Computed values

Compound, Symmetry, Case, Theory, Result, experiment
Nb2 S3 Se3 Ta1, P3m1, -, rev-vdW-DF2, density of states N(E) averaged over approximately EF ± 0.2 eV 0.598 states/eV per atom, -
A15 Mo3Pt, Pm-3n, (001)-plane biaxial strain: +1%, r²SCAN, density of states N(E) averaged over approximately EF ± 0.2 eV 1.044 states/eV per atom; E_strain 4.971 meV atom⁻¹; mean in-plane stress (negative in compression) 5.323 GPa, -
Ru1 Sc6 Se2, P-62m, under 6 GPa, v2-sregTM, density of states N(E) averaged over approximately EF ± 0.2 eV 0.933 states/eV per atom, -
Ge1 Li4 S6 Si1, Cm, (001)-plane biaxial strain: +3%, SOGGA, calculated smallest direct gap 1.350 eV, -
Mn2Pd3Ge, P-3m1, at 6 GPa, r²SCAN, transverse sound velocity vt of the polycrystalline aggregate 1.841 km s⁻¹; Debye temperature derived from elastic moduli 255.7 K, -
Ga1 Si3 Sr4, Pmm2, -, N12, calculated band gap Eg 0.00 eV, -
Cu1 Pt3 Sn4 Sr2, P-4m2, -, r²SCAN, ΔHf -0.74 eV per atom, -
Hf3 Pt1 Sb2 Zr3, P-62m, (11-20)-plane biaxial strain: -0.5%, r²SCAN, perpendicular strain ε⊥ along the (11-20) normal 0.399 %, -
CO2, I-42d, -, HSE06+BSE, binding energy Eb of the lowest-energy direct exciton 1.466 eV; first bright exciton energy EX 9.230 eV; index of refraction at 589 nm (excitons included) 1.764, "CO2 (cubic): refractive index = 1.4 (at 589 nm, solid CO2)"
Y4CuO7, C2/m, -, TM, density of states N(E) averaged over approximately EF ± 0.4 eV 0.066 states/eV per atom, -
Ba1 Nb1 O6 Sr2, C2/m, -, MACE-MPA-0 (machine-learned potential), atomic volume 17.0 Å³ per atom, -
Hf3 Pt1, Pm-3n, -, PBEsol, ΔHf -0.56 eV per atom, -